First-principles data

| Crystal | Space group | Case | Theory | Cubic-to-harmonic force ratio in percent at classical thermal displacements | Four-phonon scattering as a percentage of all scattering of heat-carrying phonons | Wigner coherence term as a percentage of total κL |
|---|---|---|---|---|---|---|
| Y3Sc2Al3O12 | Ia-3d | 300 K | r²SCAN | 14 | 3 | 20 |
| Cs2Te5 | Cmcm | 300 K | r2SCAN+rVV10 | 25 | 11 | 19 |
| Ho2Cu(SO4)2(TeO3)2 | P-1 | 300 K | r²SCAN | 14 | 14 | 12 |
| InPO4 | Pnma | 300 K | r²SCAN | 13 | 11 | 8 |
| scheelite-type SrCrO4 | - | 300 K | r²SCAN | 14 | 13 | 12 |
| MnMoSe4 | P-6m2 | 600 K | r2SCAN+rVV10 | 19 | 8 | 0.00 |
| SnF4 | I4/mmm | 300 K | r2SCAN+rVV10 | 18 | 15 | 6 |
| Y2HfO5 | Cmcm | at 300 K | r²SCAN | 14 | 5 | 3 |
| AgAu2O4 | I41/a | 600 K | r²SCAN | 20 | 11 | 5 |
| HgBeTe2 | Pna21 | 300 K | r2SCAN+rVV10 | 22 | 20 | 6 |
| Ba2Ta15O32 | R-3 | at 300 K | r²SCAN | 15 | 5 | 16 |
| Cu8O7 | Cm | 300 K | r²SCAN | 20 | 13 | 4 |
| KNd2CuS4 | Cmcm | 600 K | r²SCAN | 30 | 23 | 21 |
| LiCa2SiN3 | P21/c | at 600 K | r²SCAN | 20 | 15 | 39 |
| Li3AuO3 | P42/mnm | 300 K | r²SCAN | 19 | 12 | 8 |
| Bi2CoRuO8 | Cmmm | 300 K | r2SCAN+U | 15 | 6 | 2 |